Q: What does r2SCAN+rVV10 give for CoTaTe4 (space group Pmn21)?
A: The E_form is -0.30 eV per atom.

Task: estimate the r²SCAN result for the (10-10) facet of rocksaline MgMoN2.
Answer: surface energy γ 2.64 J/m^2

Q: What does r²SCAN give for La3ThTi2V2O12 (space group P1)?
A: The E_form is -3.43 eV per atom.

Task: estimate the HSE06 result for NaDySe2 (space group R-3m) (remark: 4f levels left out).
Answer: calculated VBM–CBM gap 2.61 eV

Q: What does RPA, on RPBE's structures give for the (0001) facet of Hf3C2Sb2 (space group R-3m) (sites: 1)?
A: The adsorption energy ΔE_ads of H at the random-phase approximation (RPA) level is 0.91 eV, the RPA adsorption energy of OH is 1.55 eV and the E_ads(H) − E_ads(OH) (RPA) is -0.64 eV.

Q: What does r²SCAN give for K6FeSi8 (space group P-1)?
A: The K_0 is 17 GPa.

Q: What does r2SCAN+rVV10 give for Cs2C14As3 (space group P-1)?
A: The net magnetic moment μ is 0.02 Bohr magnetons per atom.

Task: estimate the r2SCANh result for Mg8Be8PbSn15P32 (space group P1).
Answer: calculated VBM–CBM gap 0.91 eV

Q: What does r2SCAN+rVV10 give for BiScSe (space group P4/nmm)?
A: The K_0 is 55 GPa.

Q: What does HSE06+D3 give for NiMo17S36 (space group Amm2) (NM calculation)?
A: The volume per atom is 16.6 Å³ per atom.

Q: What does r²SCAN give for Pd2Cu9Zn5Sb2 (space group P4mm)?
A: The E_form is -0.15 eV per atom.

Task: estimate the r²SCAN result for Ag5Ga (space group P-62m).
Answer: calculated VBM–CBM gap 0.00 eV

Q: What does HSEsol give for Li2CaMgGa2N4 (space group Pc)?
A: The volume per atom is 10.7 Å³ per atom.

Q: What does r²SCAN give for Ba3Nb2O8 (space group R-3)?
A: The net magnetic moment μ is 0.00 Bohr magnetons per atom.

Task: estimate the r²SCAN result for the (010) facet of InNbO4 (space group P2/c).
Answer: ionization energy 7.31 eV

Q: What does r²SCAN give for K2PtO4 (space group I4/mmm)?
A: The maximum local moment m_max is 0.47 μ_B, the magnetization is 0.00 T and the E(lowest non-FM order) − E(FM) is -1.4 meV per magnetic atom.